First-principles data

Formula & Case & Functional & Remark & Result \\
\hline
freestanding Hf0.5Zr0.5O2 membrane with (111) faces and 5 cation layers, derived from the centrosymmetric Pbcn polymorph & indexed on a 4.9 × 5.7 × 5.2 Å cell, Hf and Zr in alternate planes, at +3% biaxial strain, bare & r²SCAN+rVV10 & not checked against measurements; it may have no barrier to the lower form; only metastable & mean bond length of O bound to 2 cations (at the polarization's positive face) 1.98 Å; mean Bader charge of O bound to 2 cations (at the polarization's positive face) -1.26 e; mean bond length of O bound to 3 cations (at the polarization's positive face) 2.16 Å; mean Bader charge of O bound to 3 cations (at the polarization's positive face) -1.36 e \\
a free-standing (001) film of 4 cation layers cut from non-polar orthorhombic (Pbcn) ZrO2 & indexed on a 5.0 × 5.6 × 5.2 Å cell, bare & r²SCAN+rVV10 & not checked against measurements; the Pbcn crystal isn't quite a minimum; the film left that phase as it relaxed, and what it became depends on the search & mean bond length of O bound to 2 cations (at the surface) 2.04 Å; mean Bader charge of O bound to 2 cations (at the surface) -1.29 e; mean bond length of O bound to 3 cations (at the surface) 2.10 Å; mean Bader charge of O bound to 3 cations (at the surface) -1.33 e \\
freestanding HfO2 membrane with (100) faces and 8 cation layers, derived from the centrosymmetric Pbcn polymorph & indexed on a 4.9 × 5.7 × 5.2 Å cell, bare & r²SCAN+rVV10 & not checked against measurements & mean bond length of O bound to 2 cations (at the surface) 1.96 Å; mean Bader charge of O bound to 2 cations (at the surface) -1.22 e; mean bond length of O bound to 3 cations (at the surface) 2.07 Å; mean Bader charge of O bound to 3 cations (at the surface) -1.30 e \\